harmonic transition-state theory on optB88-vdW//rev-vdW-DF2 predicts that the reaction Mo((CH3)3CN)2(N(CH3)2)2* → Mo(CH3C(CH2)(CH3)N)((CH3)3CN)(N(CH3)2)2* + H* on Si-terminated tetragonal MoSi2(112) precovered with 19.4 Mo per nm² (in-plane cell area 1.65 nm²) (remark: the same calculation in rev-vdW-DF2 missed its lab check on clean surfaces' barriers; may be too fast, as any rise to the separated fragments isn't counted) has a log10 of the reactive sticking coefficient at 300 °C of 0.0.

PBEsol predicts that iron (Im$\bar{3}$m) (shear plane (112), shear direction [11$\bar{1}$], remaining stresses zero) (remark: functionals differ widely for this metal; past the first instability in PBEsol) has a Cauchy shear stress at 24.5% shear strain of 15.2 GPa, a Cauchy shear stress at 28% shear strain of 16.3 GPa, a Cauchy shear stress at 31.5% shear strain of 17.1 GPa, a Cauchy shear stress at 35% shear strain of 17.3 GPa and a Cauchy shear stress at 38.5% shear strain of 16.8 GPa.

r2SCAN+rVV10 predicts that the etch step *Ru + *Br → RuBr(g) (the Ru is an adatom, and takes Br from the terrace) on RuAl(110) with a terrace Br coverage of 1.0 nm⁻² (surface area of 1.00 nm² per cell) (remark: not checked against measurements; its electronic state is in doubt; r2SCAN+rVV10's magnetism here may be an artefact; the open-shell product is less sure) has an E$_{des}$ of the gaseous product of 5.36 eV.

r²SCAN predicts that planar-constrained hexagonal h-GaN with 8.33% of the cations replaced by Mg and 8.33% by Zr (Ga$_{40}$Mg$_4$Zr$_4$N$_{48}$ SQS supercell, one configuration, coherent with wurtzite (0001) at 0% biaxial strain) (remark: not checked against measurements) has an a of 3.239 angstrom and a c lattice parameter of 5.019 angstrom.

r2SCAN+rVV10 predicts that an O atom (in C10H14IrO4; bonded to C and Ir; O-C 1.28 Å, O-Ir 2.04 Å) of the adsorbed product of the step O-H* + Ir(acac)3 → O-Ir(acac)2* + Hacac on hydroxylated α-Al$_2$O$_3$ (0001) facet with bridge-bonded OH at a surface concentration of 15.3/nm² (adsorbate coverage of 0.73 per nm²) (remark: the product may have lower forms) has a Δz above the uppermost heavy atom of the adsorbate-free surface of 2.5 angstrom.

TASK on r2SCAN+rVV10 geometries predicts that 2H-MoTe$_2$ (space group P63/mmc) with Si replacing 2.08% of the Te atoms (5.4×10²⁰ cm⁻³) (bulk layered structure, periodically repeated neutral impurities, r2SCAN+rVV10 lattice of the pure host, spin-orbit coupling not included) (remark: not checked against measurements; one dopant per cell can't show mixed charge states) has a number of free carriers each dopant contributes to the host bands of 0.00.

harmonic transition-state theory on optB88-vdW//rev-vdW-DF2 predicts that the reaction Ru(EtCp)(dmpd)* → Ru(dmpd)* + (EtCp)* on Ru(0001) precovered with 7.5 CO per nm² (1.59 nm² cell, dmpd: 2,4-dimethylpentadienyl) (remark: the same calculation in rev-vdW-DF2 missed its lab check on clean surfaces' barriers; a lower path may have been missed; any barrier to entering the layer is left out; the saddle is mainly another motion than the bond's breaking; may be too fast, as any rise to the separated fragments isn't counted) has a log10 of the reactive sticking coefficient at 300 °C, neglecting site blocking by the layer of 0.0.

binary-encounter-Bethe (BEB) theory on G0W0 levels//ωB97X-D3(BJ) predicts that gaseous Pb(OH)4 (name: tetrahydroxolead) (remark: this method missed its lab check; too low, as an outer core shell is left out) has a peak total electron-impact ionisation cross-section of 11.6 Å².

HSE06 on r2SCAN geometries predicts that a Ga atom (bonded to 4 O; to 5 O without the defect; 2.22 Å from the defect) at an O vacancy with one H 3.4 Å away (charge -1; as H on metal; the missing O was bonded to 3 In and 1 Ga; the metals nearest to the vacant site are In at 1.5 Å, In at 2.0 Å, Ga at 2.2 Å, In at 3.3 Å and Ga at 3.6 Å) in non-crystalline In-Ga oxide of metal composition In:Ga = 1:1 (remark: such values missed their lab check; a learned potential made the glass; metals trap two of the electrons, and in HSE06 such forms are almost never as stable as charge +1) has a ⁷¹Ga quadrupole coupling C_Q (eQV_zz/h) of 19.4 MHz.

BEEF-vdW on rev-vdW-DF2 geometries predicts that an ordered monolayer of the sulfonic acid C4H10O3S (R-SO3H → RSO3* + H*, R = butyl, H* on a surface anion) on pristine m-HfO$_2$($\bar{1}$11) (2.29 molecules/nm², 1 per cell) (remark: this kind of calculation missed its lab check; such changes were mostly too negative) has a work function change upon coating (vacuum level shift, no band bending) of -1.55 eV.

ωB97M-V/SMD//B3LYP-D4 with 12 explicit outer waters and a learned potential's vibrations predicts that the aqueous conversion of [Sr(H3SiO4)(OH)(H2O)5] (square antiprismatic, singlet, ligand bound by 1 O and 1 OH, protonated at O ×2 and coordinated O) to [Sr(H3SiO4)(OH)(H2O)5] (capped trigonal prismatic, singlet, ligand bound by 1 O, protonated at O ×3) (ligand, in any protonation state: silicate) (remark: not checked against measurements; unsure by about 10 kJ/mol) has a change in standard Gibbs free energy at 25 °C of 30.0 kJ mol⁻¹.

r2SCAN+rVV10 gives the reaction O-H* + ZrCl4 → O-ZrCl3* + HCl (first ligand exchange) on hydroxylated anatase TiO$_2$(001) with 4.7 terminal OH/nm² (A = 1.28 nm² per surface cell) a transition-state interatomic distance of the H–Cl bond made in the reaction of 1.64 angstrom, a transition-state interatomic distance of the Zr–O bond made in the reaction of 2.04 angstrom, a TS bond length of the O–H bond that is cleaved of 1.12 angstrom, a TS bond length of the Zr–Cl bond that is cleaved of 3.47 angstrom and a lower bound on the imaginary frequency of the transition state of 81 cm⁻¹.

r2SCAN+rVV10 gives a (101)-oriented TiO$_2$/ZrO$_2$ superlattice in the rutile structure (2 cation planes alternating with 2, zero external stress, symmetry P21/c, a, b, c directions of undistorted rutile) (remark: not checked against measurements) a lattice constant a of 4.712 angstrom, a length of lattice vector b of 4.727 angstrom, a unit cell parameter c of 3.111 angstrom, a formula unit volume V$_{fu}$ of 34.64 Å^3 and a max. cell-angle deviation from 90° of 0.3 deg.

r²SCAN gives boron-doped Si$_3$Ge (P-4m2) containing 3.8×10²⁰ cm⁻³ of substitutional B_Si (1.04% of that sublattice) (ordered alloy, periodic array of neutral dopants, site beside 4 Si, at the undoped r2SCAN lattice, site symmetry -42m) (remark: not checked against measurements; another form is close in energy, and other methods may prefer it) a mean nearest-neighbour distance of boron of 2.095 angstrom, an off-centre displacement of boron of 0.00 angstrom, an average distance from the original host atom to its nearest neighbors before substitution of 2.362 angstrom, a ⟨Δa/a⟩ expected on full cell relaxation of -0.230 %, a lattice strain parallel to c on releasing the cell constraint of -0.198 % and a relative change in lattice parameter perpendicular to c at zero stress of -0.245 %.

r2SCAN+rVV10 predicts that the reaction Ge-H* + MgCp2 → Ge-C5H5* + MgH(C5H5) (ligand's swap with surface hydrogen) on H-saturated Ge(100)-(2×1) dimer surface, one H per dimer atom (A = 1.28 nm² per surface cell) (remark: not checked against measurements; no saddle was found) has an activation energy from the adsorbed state of 1.85 eV and an E$_a$,overall incl. desorption (largest energy increase from any state to a later one) of 1.85 eV.

r2SCAN+rVV10 gives the reaction Ta-O + HBr → Ta-Br + H-O of one molecule with one Ta-O bond in Ta$_2$O$_5$ with an amorphous structure (one bond chosen for a low-lying TS, d(Ta–O) = 2.01 Å, ∠Ta–O–Ta = 100° and 141° from this bond, 5 O on the attacked Ta, 3 Ta on the leaving O) (remark: this method missed its lab check on reaction energies; a learned potential made the glass; the search is unsure in glasses with a metal; the attacked bond doesn't fully break) a ΔG$_r$ (T = 25 °C, p$_i$ = 1 bar for every gas) of 0.98 eV, a ΔG$_r$ (T = 400 °C, p$_i$ = 1 bar for every gas) of 1.59 eV and a ΔG$_r$ (T = 900 °C, p$_i$ = 1 bar for every gas) of 2.38 eV.

PBEsol predicts that diffusion of the pair of substitutional Cl and a vacancy on N sites along the (11-21) twin boundary in WC-type TaN (remark: not checked against measurements) has a migration barrier along [1$\bar{1}$00] of 3.93 eV and a migration barrier along [11$\bar{2}$$\bar{6}$] of 5.50 eV.

r2SCAN+rVV10//rev-vdW-DF2 predicts that the reaction CH2ICH* → CH2CH* + I* on W(110) (remark: not checked against measurements) has a ΔE of reaction with adsorbates at infinite separation of -2.80 eV.

RPBE on r2SCAN geometries predicts that interstitial Na in Ti2AlC (P63/mmc) (remark: not checked against measurements; a structure wasn't relaxed in its final electronic state; it pushes an atom of Al off its site) has a heat of solution of Na from bulk sodium of 3.49 eV.

r²SCAN predicts that an O atom (bonded to 2 Ga and 2 Zn; 2.59 Å from the defect) at interstitial H (charge +1; as a hydroxyl; nearest metals Ga at 2.3 Å, Zn at 2.4 Å, Zn at 2.5 Å, Zn at 2.7 Å and Ga at 2.9 Å) in amorphous 1:3:2 indium-gallium-zinc oxide (remark: not checked against measurements; a learned potential made the glass; includes a lasting rearrangement of the glass; without the cell's charged background, about 0.2 eV higher per unit of positive charge; with the core hole its sign may differ) has an initial-state oxygen 1s core-electron binding energy minus its mean value in the film without defects of 0.67 eV and an initial-state O 1s core-level shift (CLS) from the same atom's binding energy in the pristine structure of 0.21 eV.

HSE06 predicts that Tc on Zr's site in monoclinic ZrO2 (P21/c) (net spin 2 μB at charge -1 and 1 μB at charge -2) (remark: the spin is unsure; the host also self-traps holes; such values missed their lab check) has a PL band width W(0 K) for hole capture by the -2 state of 0.53 eV.

optB88-vdW//rev-vdW-DF2 gives the splitting of surface-bound N$_2$H$_4$ into surface-bound NH$_2$NH and H on the molybdenum (110) surface already carrying 2.3 ethylcyclopentadienyl ligands per square nanometer (in-plane cell area 1.75 nm²) (remark: the same calculation in rev-vdW-DF2 missed its lab check on clean surfaces' barriers; any barrier to entering the layer is left out) an apparent activation energy relative to the gas-phase reactant of -0.44 eV.

r2SCAN molecular dynamics gives a recoiling S atom in MoS2 (2H polytype, bonded to 3 Mo, 150-atom cell at 0 K, at r2SCAN+rVV10's lattice, kicked along [-1 0.24 0.76 0.03], 38° from pointing at a bonded neighbour, on a line that passes 0.9 Å from the S atom 3.0 Å ahead) (remark: not checked against measurements) an E$_d$ (any lasting lattice damage) of 18.0 eV and a displacement threshold T$_d$ for generating any Frenkel pair of 18.0 eV.

ωB97X-D3(BJ) gives Cu(Me-amd)(g) + NH$_2$(g) → Cu(CH$_3$NC(CH$_3$)NCH$_2$)(g) + NH$_3$(g) (Me-amd: N,N'-dimethylacetamidinate) an entropy of the doublet transition state relative to the separated reactants at 298 K and 1 bar of -171.3 J/(mol K) and a zero-point energy correction to the activation enthalpy from separated reactants (doublet pathway) of 6.0 kJ mol⁻¹.